Computed values

compound & space group & system & method & remark & result \\
\hline
zinc-blende GaAs & F-43m & Ga on As's site, charge +1, spin 3/2, about Td symmetry, nucleus: Ga with 4 As at 2.45 to 2.47 Å, 6.21 Å from the atom with the most spin, mean of 12 alike & DD-PBE0 on HSE06 geometries & the ground state is unsure; the isotropic part lacks core polarization & gallium-69 contact hyperfine constant 9.51 MHz; dipolar hyperfine coupling T(⁶⁹Ga) (A∥ = A$_{iso}$ + 2T) 2.13 MHz \\
amorphous In-Ga-Zn-O (In:Ga:Zn = 1:3:6) & - & O atom (bonded to 2 Ga and 1 Zn; 3.32 Å from the defect) at an O vacancy holding two H (charge +2; as one H on metal and a hydroxyl; the missing O was bonded to 1 Ga and 3 Zn; nearest metals Ga at 1.7 Å, Zn at 2.0 Å, Zn at 2.1 Å, Zn at 2.4 Å and Ga at 3.3 Å) & HSE06 on r2SCAN geometries & such values missed their lab check; a learned potential made the glass; includes a lasting rearrangement of the glass & nuclear quadrupole coupling constant C_Q of ¹⁷O 5.69 MHz \\
cubic MgO & Fm-3m, No. 225 & pure shear stress on the (110) plane in the [1-10] direction & r2SCAN & - & relative volume change at 1.4% shear strain 0.0 %; relative volume change at 3.5% shear strain 0.2 %; relative volume change at 7% shear strain 0.8 %; relative volume change at 10.5% shear strain 1.7 %; relative volume change at 14% shear strain 2.9 % \\
gas-phase reaction Ti(OiPr)4 + SiH4 → TiH(OiPr)3 + SiH3(OiPr) & - & - & r2SCAN-D4//PBE0-D3(BJ) & not checked against measurements & reaction enthalpy change, ΔH$_{rxn}$ (298 K) 78.0 kJ/mol \\
elementary step CH$_{3}$CH* + O* → CH$_{2}$CH* + OH* on Ir(111) & - & - & r2SCAN+rVV10//rev-vdW-DF2 & the same calculation in rev-vdW-DF2 missed its lab check & reaction barrier referenced to the separately adsorbed reactants 1.10 eV \\
a single Mo adatom at a close-packed step, with Mg in every second site of its edge, of Mo(110) & - & - & transition-state theory on RPBE with r2SCAN+rVV10's prefactor & the same calculation in r2SCAN+rVV10 missed its lab check on barriers; the adatom is metastable, as it's lower once it enters or rearranges the surface; the added element's arrangement is assumed & downhill hop rate across the step edge, per path, 25 °C 2.6e-22 s⁻¹; downhill hop rate across the step edge, per path, 100 °C 2.4e-15 s⁻¹; downhill hop rate across the step edge, per path, 250 °C 2.1e-07 s⁻¹; downhill hop rate across the step edge, per path, 400 °C 0.0053 s⁻¹ \\
Cu substituting for Si at the Σ7 (321)[-111] symmetric tilt grain boundary in diamond-cubic Si & - & substituting for Si 0.9 Å from the boundary plane, charge 0, one solute atom per 1.66 nm² & r2SCAN & not checked against measurements & segregation energy relative to a substitutional site in bulk Si (negative = favorable segregation) -1.02 eV \\
single O atom inserted into amorphous Ru$_{70}$Ta$_{30}$ & - & average over simulation cells, zero-point energy not included & r2SCAN & not checked against measurements; a most stable site has a host atom moved to another place, and a lower one may have been missed; for H in metallic glasses such barriers are mostly above the measured ones; a learned potential made the glass & activation energy of the diffusion coefficient 1.96 eV \\
amorphous SiO$_{2}$ surface with an OH density of 4.1 nm⁻² & - & reaction O-H* + HfCl4 → O-HfCl3* + HCl at a full inhibitor layer of CF3COOH (bound by CF3COOH + OH* → C2O2F3* + H2O; 3.4 per nm²), 1.45 nm² surface unit cell, gas-phase pressure of 10 Pa & transition-state theory on rev-vdW-DF2//r2SCAN+rVV10 & not checked against measurements; one patch of a glass that a learned potential made; the slab has a lower form; with estimated vibrations & Arrhenius activation energy at 250 °C, relative to the adsorbed state 1.33 eV; decadic logarithm of the rate coefficient in s⁻¹ for reaction out of the adsorbed state at 250 °C 0.3; log10(k_−1/s⁻¹) for the reverse step at 250 °C 12.6; base-10 logarithm of the reactive sticking coefficient, 250 °C -12.9 \\
single Nb atom on freestanding pristine graphene & - & - & RPBE on r2SCAN+rVV10 geometries & the same calculation in r2SCAN+rVV10 missed its lab check & E$_{b}$ at the lowest-energy site, relative to the free atom (positive = bound) 0.73 eV; transition-state energy for penetration relative to the free atom 5.43 eV \\
single gas-phase pair of neutral Be and Ar atoms & - & lowest state found, referenced to the free atoms & scalar-relativistic ωB97M-V & not checked against measurements & interatomic potential at 1.3 Å 8.688 eV; interatomic potential at 1.4 Å 6.040 eV; interatomic potential at 1.5 Å 4.345 eV; interatomic potential at 1.6 Å 3.241 eV; interatomic potential at 1.8 Å 1.978 eV; interatomic potential at 2 Å 1.289 eV \\
amorphous InGaZnO$_{4}$ generated with a cooling rate of 270 K/ps & - & Ga atom (bonded to 4 O; 3.16 Å from the defect) at an O vacancy holding two H (charge +2; as one H on metal and a hydroxyl; the missing O was bonded to 2 In, 1 Ga and 1 Zn; nearest metals Ga at 1.7 Å, Zn at 2.2 Å, In at 2.3 Å, In at 2.3 Å and In at 3.7 Å) & r2SCAN & not checked against measurements; a learned potential made the glass; without the cell's charged background, about 0.2 eV higher per unit of positive charge; with the core hole its sign may differ & initial-state Ga 1s core-level shift (CLS) from the mean Ga binding energy in the defect-free film 0.12 eV; initial-state Ga 1s core-level binding energy shift relative to the same atom in the defect-free structure 0.25 eV \\
oxygen vacancy near the a-Al$_{2}$O$_{3}$/a-InGa$_{3}$Zn$_{2}$O$_{8}$ interface & - & interface 2, depth 3.1 Å into a-Al$_{2}$O$_{3}$, 3 aluminum neighbors & r2SCAN & one site in one model; one charge is only metastable; a lower structure may be missing; the same calculation in HSE06 missed its lab check & +2/+1 CTL referenced to the VBM of amorphous InGa$_{3}$Zn$_{2}$O$_{8}$ 3.47 eV; +2/0 CTL referenced to the VBM of amorphous InGa$_{3}$Zn$_{2}$O$_{8}$ 3.10 eV \\
the gas-phase dissociative electron attachment e⁻ + GeHFCl → GeHCl⁻ + F & - & - & CCSD(T)//ωB97X-D3(BJ) & not checked against measurements & thermochemical threshold at 0 K 2.53 eV \\
reaction of TaCl$_{5}$ with SiHCl$_{3}$ to form Ta(SiCl$_{3}$)Cl$_{4}$ and HCl in the gas phase & - & - & ωB97X-D3(BJ) & - & entropy of activation at 298 K and 1 bar (singlet pathway, from separated reactants) -175.1 J/(mol K); ZPE(TS) − ΣZPE(isolated reactants) for the singlet path -4.7 kJ/mol \\
gas-phase oxidative addition Rh(hfac)(CO) + NH3 → RhH(hfac)(NH2)(CO) & - & hfac: hexafluoroacetylacetonate & ωB97X-D3(BJ) & - & r_N–H (broken bond, product geometry) 2.70 Å; Mayer bond order of the broken N-H bond in the product 0.04; r(Rh–N) for the bond formed in the product 1.93 Å; Mayer's bond order for the new rhodium-nitrogen bond in the reaction product 1.11; r(Rh–H) for the bond formed in the product 1.50 Å; Mayer's bond order for the new rhodium-hydrogen bond in the reaction product 0.95 \\
amorphous Si$_{3}$N$_{4}$ with 4.3 NH$_{2}$ and 4.3 NH per 100 Å² of surface & - & reaction PhCOOH → C7H5O2* + H* (by O-H scission, opening one of the surface's Si-N bonds; PhCOOH = benzoic acid), 1.16 nm² surface unit cell, gas-phase pressure of 10 Pa & transition-state theory on r2SCAN+rVV10 & this method missed its lab check on sticking probabilities; its edge-sharing tetrahedra may be unusually reactive; one patch of a glass that a learned potential made; the product can fall back, so it assumes a further step that takes 1 s; the saddle covers only part of the step; the slab has a lower form; with estimated vibrations & log10 of the net turnover frequency in s⁻¹ at 150 °C, neglecting competing reactions 1.5; log10 of the net turnover frequency in s⁻¹ at 250 °C, neglecting competing reactions -1.4; log10 of the net turnover frequency in s⁻¹ at 350 °C, neglecting competing reactions -3.5; log10 of the net turnover frequency in s⁻¹ at 450 °C, neglecting competing reactions -5.0 \\
amorphous In-Ga-Zn oxide (In:Ga:Zn = 5:1:3) & - & O atom (bonded to 3 In and 1 Zn; 3.47 Å from the defect) at an O vacancy holding two H (charge +2; as one H on metal and a hydroxyl; the missing O was bonded to 3 In and 1 Zn; nearest metals In at 2.1 Å, In at 2.1 Å, In at 2.6 Å, Zn at 2.7 Å and In at 3.6 Å) & HSE06 on r2SCAN geometries & such values missed their lab check; a learned potential made the glass; includes a lasting rearrangement of the glass & nuclear quadrupole coupling constant C_Q of ¹⁷O -2.71 MHz \\
Ba-doped tetragonal (P42/nmc) Hf$_{0.5}$Zr$_{0.5}$O$_{2}$ with Ba on 6.25% of cation sites and compensating vacancies on 3.12% of O sites & - & epitaxially strained to the (001) plane of the polar phase at -2% biaxial strain, in its own lowest-energy orientation, single Hf$_{15}$Zr$_{15}$Ba$_{2}$O$_{62}$ SQS & r2SCAN+rVV10 & not checked against measurements; the tetragonal cell is distorted, and is tetragonal only on average & min(a$_{pc}$, b$_{pc}$, c$_{pc}$) 4.934 Å; median of the three pseudocubic lattice parameters 5.191 Å; largest pseudocubic lattice parameter 5.251 Å \\
aqueous-phase silicon–oxygen bond scission by H$_{3}$PO$_{4}$ in silicon oxynitride modeled as the Si(OSiH$_{3}$)$_{2}$(NH$_{2}$)-OSiH$_{3}$ cluster & - & 3 added explicit waters, c(etchant) = 1 mol/L, associative path instead of the lowest path located & r2SCAN-D4/SMD//B3LYP-D4 & this method missed its lab check & maximum Gibbs energy rise from the reactants or any minimum to a later transition state at 25 °C 56.6 kJ/mol \\
OH-containing amorphous SiO$_{2}$ (OH/Si molar ratio 1/6, cell composition Si$_{36}$O$_{75}$H$_{6}$) & - & reaction Si-O + NH3 → Si-NH2 + H-O of one molecule with one Si-O bond, single typical site: bond length 1.61 Å, Si under attack with 4 O neighbors, departing O with 2 Si neighbors and a bond angle of 156° & PBE0-D3(BJ) on r2SCAN+rVV10 geometries & barely checked against measurements; the glass is a bond-switching model; probably about 0.2 eV too low, to judge by coupled cluster on molecules & saddle-point energy (isolated molecule + pristine glass taken as zero) 1.54 eV; activation energy relative to the molecule's lowest-energy state next to the bond 1.83 eV \\
reaction Ni(acac)* → Ni(CH3C(O)CHC(CH2)O)* + H* on Ni(111) & - & acac: acetylacetonate & harmonic transition-state theory on RPBE//rev-vdW-DF2 & - & lg(k$_{fwd}$/s⁻¹) at 200 °C -0.3; lg(k$_{fwd}$/s⁻¹) at 300 °C 1.8; lg(k$_{fwd}$/s⁻¹) at 400 °C 3.3; 300 °C reverse rate constant per site at unit coverages, log10(k/s⁻¹) 7.1 \\
amorphous gallium zinc oxide with an atomic Ga:Zn ratio of 5:1 & - & Ga atom (neighbours O at 1.82, 1.91 and 1.96 Å; nearest metal Ga at 3.10 Å; 2.02 Å from the defect) with the most spin in its sphere at an O vacancy holding one H (charge 0; as H on metal; the missing O was bonded to 3 Ga; nearest metals Ga at 1.8 Å, Ga at 2.0 Å, Ga at 2.1 Å, Ga at 3.2 Å and Ga at 3.4 Å) & r2SCAN & a learned potential made the glass; it may ionize in a larger cell; this form is never the stable one in HSE06 & s contribution to the local spin moment in the PAW sphere 0.217 electrons; α minus β p-electron population in the atom's PAW sphere 0.111 electrons; atomic d spin population ρ$_{d}$ within the PAW radius -0.005 electrons \\
tetragonal (P42/nmc) Hf0.25Zr0.75O2 with Ce on 6.25% of the cation sites & - & stress-free, one quasi-random Zr23Hf7Ce2O64 cell & r2SCAN+rVV10 & - & O effective coordination number 3.4; mean bond length around O 2.162 Å \\
reaction Cu(dmap)* + H* → Cu* + Hdmap* on Al-terminated θ-CuAl2(001) & - & Hdmap: 1-dimethylamino-2-propanol, dmap: 1-dimethylamino-2-propoxide & rev-vdW-DF2 & this method puts whole depositions too far uphill; the surface itself rearranges & ΔE$_{rxn}$ (species adsorbed separately) 1.11 eV \\
freestanding (111)-oriented Hf$_{0.5}$Zr$_{0.5}$O$_{2}$ thin film 5 cation layers thick, cut from the ferroelectric orthorhombic Pca2_1 phase & - & polar axis along c, alternating Hf and Zr planes, 2 H$_{2}$O adsorbed on each surface and 1 H⁺ transferred from the positive to the negative surface per 45 Å² cell & r2SCAN+rVV10 & not checked against measurements & polar displacement at the film center normalized to the bulk value (along the bulk polar direction) 105 %; magnitude of the in-plane relative cation–anion displacement in the middle of the slab 0.245 Å; u$_{cation}$ − u$_{anion}$ at the slab center, projected on the normal pointing to the positive face 0.177 Å \\
interstitial O in amorphous In-Ga-Zn-O with an In:Ga:Zn atomic ratio of 2:1:3 & - & at a site where it rests at charge 0 as a peroxide ion, with O bonded to Zn at 1.95 Å, Zn at 2.13 Å, In at 2.24 Å, and O bonded to Zn at 2.02 Å, Ga at 2.16 Å, Zn at 2.47 Å, Fermi level at the conduction band minimum, against ½O2 & DD-PBE0 & a learned potential made the glass; not checked against measurements, and a related check on crystals missed; one site in one model & energy required to form the defect in charge state 0 0.81 eV \\
chain-C6 adsorbed on Si-terminated tetragonal MoSi2(112) & - & chain-C6: a chain of bare carbon atoms & optB88-vdW//rev-vdW-DF2 & the same calculation in rev-vdW-DF2 missed its lab check & formation energy referenced to gas-phase CH$_{4}$ and H$_{2}$ 9.82 eV \\
the reaction CHNH2* → CHNH* + H* on Si-terminated C49-TiSi2(021) (axes a < c < b) & - & - & harmonic transition-state theory on r2SCAN+rVV10//rev-vdW-DF2 & the same calculation in rev-vdW-DF2 missed its lab check on barriers; the surface itself rearranges & lg(k$_{fwd}$/s⁻¹) at 200 °C 4.5; lg(k$_{fwd}$/s⁻¹) at 300 °C 6.0; lg(k$_{fwd}$/s⁻¹) at 400 °C 7.0; 300 °C reverse rate constant per site at unit coverages, log10(k/s⁻¹) 2.0 \\
reaction Ru(CH2CHCHCH2)(PhEt)* → Ru(CH2CHCHCH)(PhEt)* + H* on Ru(0001) precovered with 0.6 PhEt per nm² & - & 1.59 nm² cell, PhEt: ethylbenzene & harmonic transition-state theory on RPBE//rev-vdW-DF2 & may be too fast, as any rise to the separated fragments isn't counted & log10(reaction probability per collision from the gas) at 300 °C, site blocking by the layer ignored -10.7 \\
zinc-blende AlP & - & Ti-on-Al substitution, defect charge +1, concentration 1e20 cm⁻³, carrier-phonon scattering not included & PBEsol (partly with r2SCAN force constants) + T-matrix and Boltzmann transport & the same calculation in r2SCAN missed its lab check on dopants that give free carriers; the defect's scattering is probably a little low & lattice thermal conductivity κ$_{L}$ at 200 K 69.8 W m⁻¹ K⁻¹; lattice thermal conductivity κ$_{L}$ at 400 K 36.8 W m⁻¹ K⁻¹; lattice thermal conductivity κ$_{L}$ at 600 K 25.3 W m⁻¹ K⁻¹ \\
transition state in the aqueous cleavage of the Si-H bond of Si(SiH3)(SnH3)(OH)-H (a cluster model of SiGeSn) by HF2⁻ & - & 3 further explicit waters, etchant at 1 mol/L, direct path with no adduct; at this point: Si-F forms, Si-H breaks and 3 H transfers & ωB97M-V/SMD//B3LYP-D4 & - & WBI of the Si–H bond to the leaving group 0.21; charge of the central Si in Knizia's intrinsic atomic orbital scheme 0.95 e; net atomic charge of the leaving H from IAO population analysis -0.26 e; forming-bond Si–F Wiberg index 0.47 \\